Simulation summary

[PBE] CGe₃Si₄ (Amm2), Al dopant on a Si site (AlSi) (next to 2 C), 1 in 16: substitution energy = -1.03 eV
[PBE] CoNiGe2 (Pmc21), (010) surface, 17.8 Å film: E_vac − EF = 4.41 eV
[HSE06] Al₆As₅Sb (P3m1): calculated largest energy gap near the Fermi level = 1.296 eV, calculated highest occupied to lowest unoccupied eigenvalue gap = 1.296 eV
[rev-vdW-DF2] CHf₂N (C2/m): D(E) averaged from about 0.2 eV below to about 0.2 eV above EF = 0.227 states/eV per atom
[PBE] Hf2RuNi (P4/mmm), (110) surface, 6.8 Å film: mean nearest-neighbor separation = 2.700 Å, vertical distance between the film's topmost and bottommost nuclei = 4.586 Å, shortest interatomic distance d_min = 2.604 Å
[LDA] In6Al2P6SbAs (Cm): directionally averaged hole effective mass (harmonic mean) = 0.133 m_e
[PBE] Ge₂NiPd₂Ru (P4̄m2): D(E) averaged from about 0.4 eV below to about 0.4 eV above EF = 0.720 states/eV per atom
[HSE06@PBE] beta-germanium(IV) nitride (P6₃/m), (0001) slab, 4.6 Å film: calculated energy gap = 1.44 eV